{"formula": "rhombohedral HgTi4Se8I", "sg": "R3m, no. 160", "xc": "r2SCAN+rVV10", "remark": "the magnetic order is undecided", "largest atomic moment [μB]": 0.28, "magnetisation [T]": 0.02, "size of the spin polarisation at Fermi level [%]": 63, "lead of parallel spins over the best other order [meV per magnetic atom]": 0.5}
{"formula": "Ca7NdAl4Ta4O24", "sg": "P1", "xc": "r2SCAN+U", "remark": "4f moments left out", "largest atomic moment [μB]": 0.29, "magnetisation [T]": 0.00, "lead of parallel spins over the best other order [meV per magnetic atom]": -1}
{"formula": "cubic Ba2ZrWO6", "sg": "Fm-3m, no. 225", "xc": "r²SCAN", "largest atomic moment [μB]": 0.66, "magnetisation [T]": 0.00, "size of the spin polarisation at Fermi level [%]": 0.00, "lead of parallel spins over the best other order [meV per magnetic atom]": -101}
{"formula": "rhombohedral NiPt4", "sg": "R-3m, no. 166", "xc": "r²SCAN", "remark": "the magnetic order is undecided", "largest atomic moment [μB]": 1.12, "magnetisation [T]": 0.00, "size of the spin polarisation at Fermi level [%]": 0.00, "lead of parallel spins over the best other order [meV per magnetic atom]": -1}
{"formula": "triclinic ZnFe2(SeO4)4", "sg": "P-1, no. 2", "xc": "r2SCAN+U", "remark": "the magnetic order is undecided", "largest atomic moment [μB]": 4.05, "lead of parallel spins over the best other order [meV per magnetic atom]": -1}
{"formula": "triclinic MgMnO4", "sg": "P-1, no. 2", "xc": "r²SCAN", "largest atomic moment [μB]": 0.86, "magnetisation [T]": 0.16, "lead of parallel spins over the best other order [meV per magnetic atom]": 11}
{"formula": "monoclinic KCoMnTe2", "sg": "Cc, no. 9", "xc": "r²SCAN", "remark": "the magnetic order is undecided", "largest atomic moment [μB]": 4.15, "magnetisation [T]": 0.00}
{"formula": "hexagonal CaMnFeO4", "sg": "P-6, no. 174", "xc": "r2SCAN+U", "largest atomic moment [μB]": 3.93, "magnetisation [T]": 0.15, "lead of parallel spins over the best other order [meV per magnetic atom]": -76}
{"formula": "β-alumina-type KFe11O17", "xc": "r2SCAN+U", "largest atomic moment [μB]": 3.97, "magnetisation [T]": 0.00, "lead of parallel spins over the best other order [meV per magnetic atom]": -250}
{"formula": "orthorhombic Ti2Cu4Pb", "sg": "Cmcm, no. 63", "xc": "r²SCAN", "largest atomic moment [μB]": 0.46, "magnetisation [T]": 0.00, "size of the spin polarisation at Fermi level [%]": 0.00, "lead of parallel spins over the best other order [meV per magnetic atom]": -5}
{"formula": "rhombohedral La2NI2", "sg": "R-3m, no. 166", "xc": "r2SCAN+rVV10", "remark": "the magnetic order is undecided", "largest atomic moment [μB]": 0.03, "magnetisation [T]": 0.02, "size of the spin polarisation at Fermi level [%]": 11}
{"formula": "orthorhombic PrMnB4", "sg": "Pbam, no. 55", "xc": "r²SCAN", "remark": "4f moments left out", "largest atomic moment [μB]": 2.62, "magnetisation [T]": 0.00, "size of the spin polarisation at Fermi level [%]": 0.00, "lead of parallel spins over the best other order [meV per magnetic atom]": -39}